DFT results

| Crystal | Symmetry | Method | Result |
|---|---|---|---|
| Al3As2In3Sb4 | Cm | SevenNet-0 (machine-learned potential) | isotropic shear modulus μ (Hill approximation) 15.50 GPa; Young's modulus (Voigt–Reuss–Hill average) 41.72 GPa |
| AlInO3 | R32 | SevenNet-0 (machine-learned potential) | isotropic shear modulus μ (Hill approximation) 74.64 GPa; Young's modulus (Voigt–Reuss–Hill average) 196.6 GPa; C11 305.9 GPa; C12 154.1 GPa; C13 111.6 GPa; C33 261.7 GPa |
| spinel Hf3N4 | - | PBE | isotropic shear modulus μ (Hill approximation) 95.11 GPa; Young's modulus (Voigt–Reuss–Hill average) 248.6 GPa; C11 312.6 GPa; C12 165.1 GPa; C44 112.8 GPa |
| In2SeTe | R3m | PBE+D3(BJ) | isotropic shear modulus μ (Hill approximation) 14.35 GPa; Young's modulus (Voigt–Reuss–Hill average) 36.16 GPa; C11 56.91 GPa; C12 17.61 GPa; C13 12.85 GPa; C33 33.98 GPa |